Formula, Symmetry, Case, Method, Remark, Result
ZrNbMn4, P-3m1, -, PET-OMat-S (machine-learned potential), -, G_VRH 45.92 GPa; E_VRH 126.7 GPa; single-crystal elastic constant C11 239.7 GPa; single-crystal elastic constant C12 159.8 GPa; single-crystal elastic constant C13 133.8 GPa; single-crystal elastic constant C33 245.0 GPa
fluorite calcium fluoride, -, "O(F) center, 12.5% O doping", r2SCAN, -, total magnetic moment per cell 1 μ_B; maximum local spin moment 0.863 μ_B
beta′-MoO3, P21/c, "Au substituting for Mo (6-fold site), 1 in 8", r2SCAN+rVV10, doubtful: it includes the strain energy of another functional's geometry, energy of substitution 11.48 eV
(11-20)-oriented Zn3CdS2Te2 surface, "P3m1, No. 156", 4.1 Å thin film, HISS+SOC, -, calculated smallest valence-to-conduction band gap at the same k-point 3.621 eV
Ag3Pd2Pt, "P-3m1, No. 164", -, SOGGA, -, formation enthalpy -0.01 eV/atom
Cu4Pt2Co, "P1, No. 1", -, PBEsol, -, mean nearest-neighbour (NN) distance of cobalt for a coordination number of 12 2.590 Å
AgPdLa2Ge2, "P-6m2, No. 187", -, WC, -, calculated band-gap energy 0.00 eV
(110)-oriented GaAgAuSc surface, "F-43m, No. 216", 9.2 Å thin film, TM, doubtful: it includes the strain energy of another functional's geometry, γ_surf 1.37 J m-2
PbCs4Ge3Sb4, "Cm, No. 8", -, r2SCAN, -, formation enthalpy -0.34 eV/atom
AgGaO2, Pna21, "Zn substituting for Ga, 1 in 8", r2SCAN, -, cell parameter a 5.539 Å; cell length b 7.136 Å; lattice constant c 5.490 Å; average of the 4 shortest interatomic distances from the doping site 1.949 Å; change in cell volume per atom -0.526 %
Ti3WIr2, P4/mmm, "(101) surface, 8.8 Å film", optPBE-vdW, -, E_vac − EF 4.36 eV
LiScF4 (lithium scandium tetrafluoride), "I4_1/a, No. 88", "O(F) center, sublattice concentration 1/16", HSE06, -, calculated energy gap between occupied and unoccupied states 4.129 eV; total magnetic moment per cell 1 μ_B; maximum local spin moment 0.835 μ_B
CaSi3, "I4/mmm, No. 139", "As(Si) center (site 2 of 2), sublattice concentration 1/48", HSE12, -, electronic density of states near the Fermi level (within about 0.4 eV) 0.240 states/eV per atom
(110)-oriented Zn6Pd5 surface, "C2/m, No. 12", 10.5 Å thin film, SOGGA, -, electronic density of states near the Fermi level (within about 0.2 eV) 0.329 states/eV per atom
Ga2Mn2Si, "P-3m1, No. 164", -, HSEsol, -, net spin moment 1.12 μ_B/atom
ZnMn3F8, "C222, No. 21", "V(F)^× center (site 3 of 3), 36-atom cell, μi = μi(pure element)", PBEsol, not the ground state, defect formation enthalpy ΔHf 4.76 eV
Au2RhY, "I4/mmm, No. 139", -, PBEsol, -, volume per atom 17.6 Å³/atom
RbSnCl3 (rubidium tin trichloride), "P2_1/m, No. 11", "(100) slab, 10.9 Å thin film", PBEsol, -, γ_surf 0.13 J m-2
Pb2NaCsBr6, "R3, No. 146", "Na(i)^× center, 30 atoms/cell", optB86b-vdW, "doubtful: the moment doesn't fit the electron count, so bands are partly filled on this k-mesh", total magnetic moment per cell 0.599 μ_B; maximum local spin moment 0.092 μ_B
Zn2HfMg, "Fm-3m, No. 225", "Cd(Mg) center, sublattice concentration 1/8", HSE06, -, energy of substitution 0.37 eV
(100)-oriented GaSc3Y2N6 surface, "C2/m, No. 12", 20.6 Å thin film, rVV10, doubtful: it includes the strain energy of another functional's geometry, γ_surf 1.12 J m-2
(100)-oriented Al3Ca2 surface, "Fdd2, No. 43", 7.6 Å thin film, TASK, -, E_vac − EF 2.66 eV
Na2CdSnSe4, I-42m, -, HSE06, -, volume per atom 25.7 Å³/atom
Zr2Mg, -, "(10-11) film, ~14 Å thick, outermost Mg replaced by In", HSE06, -, electronic density of states near the Fermi level (within about 0.2 eV) 0.779 states/eV per atom
GaIn5N6, "Cm, No. 8", "O(N) center (site 6 of 6), 8.33% O doping", HSE06, -, calculated largest energy gap near the Fermi level 0.527 eV; calculated energy gap between occupied and unoccupied states 0.000 eV
Co8Ti, "I4/mmm, No. 139", -, r2SCAN, doubtful, volume per atom 11.3 Å³/atom
Pd4Ti3, "I4/mmm, No. 139", -, PBEsol, -, lowest zone-center optical phonon frequency (negative if imaginary) 81.20 cm-1
Mn6Mo3CrV2, "I4mm, No. 107", -, r2SCAN, "doubtful: the cells may be in different spin or electronic states, so their differences needn't come from the stated change", crystal density 8.689 g/cc; average nearest-neighbor distance 2.470 Å; cell parameter a 4.061 Å; lattice constant c 17.88 Å; mean nearest-neighbour (NN) distance of chromium for a coordination number of 8 2.478 Å; mean nearest-neighbour (NN) distance of molybdenum for a coordination number of 8 2.571 Å
Nb3TeI7, P3m1, -, r2SCAN+D3(BJ), -, cell parameter a 7.671 Å; lattice constant c 6.958 Å; crystal density 6.062 g/cc; average nearest-neighbor distance 2.809 Å; average layer spacing d_avg 6.958 Å
(10-10)-oriented Mn6Ge2P surface, "P-62m, No. 189", 10.9 Å thin film, HSEsol, -, E_vac − EF 4.33 eV
Zn4Cu2La, "I4/mmm, No. 139", -, r2SCAN+D3(BJ)+SOC, -, electronic density of states near the Fermi level (within about 0.2 eV) 0.274 states/eV per atom
Co2SrGeP, "I4mm, No. 107", -, PBEsol, -, lowest zone-center optical phonon frequency (negative if imaginary) 129.0 cm-1